Computed values

DFT-LDA run on Al₆Cu₃Sr₂ (P31m) finished: density of states within about 0.4 eV of the Fermi energy = 0.455 states/eV per atom
DFT (PBEsol) run on Th₂S₂SeH₂, substitutional Bi impurity at the Se site in a sheet, 1 in 4 finished: substitution energy = 3.74 eV
r²SCAN+rVV10 run on Rh3Ni (Fmmm) finished: calculated band gap E_g = 0.00 eV
PET-OMAD-S (machine-learned potential) run on RhIn2 (P-62m) finished: V/N = 18.6 Å3/atom
HSE06 hybrid DFT run on MgCd5S2Se4 (R3), P substituting for Se (next to 3 Cd and 1 Mg), 1 in 8 finished: substitution energy = 2.69 eV
BEEF-vdW run on AuAgCuIn (P3m1) finished: density of states within about 0.4 eV of the Fermi energy = 0.277 states/eV per atom
HSE06 hybrid DFT run on TaMo3S7Te (P3m1), neutral Mo vacancy (site 1 of 3), 36-atom cell finished: density of states within about 0.4 eV of the Fermi energy = 0.252 states/eV per atom
PBEsol+DMFT run on TiRuSi (P-62m) finished: calculated band gap E_g = 0.00 eV
r2SCAN meta-GGA run on AgZrHf (P4/nmm) finished: V/N = 20.9 Å3/atom
DFT-LDA run on SnSc₃Zr₃Mg (Pm) (remark: doubtful: it includes the strain energy of another functional's geometry) finished: mixing enthalpy with respect to P-6m2 MgZr₆Sn and P-6m2 MgSc₆Sn = 25.32 meV/atom
HSE12s run on AlLa₃O (Cmcm), substitutional Zr impurity at the La site (15-fold site), 1 in 18 finished: density of states within about 0.4 eV of the Fermi energy = 0.669 states/eV per atom
r2SCAN meta-GGA run on CuCo₇Nb₃Ti (Cm), neutral missing Nb atom (next to 9 Co, 3 Cu, 3 Nb and 1 Ti), 36-atom cell finished: density of states within about 0.4 eV of the Fermi energy = 1.242 states/eV per atom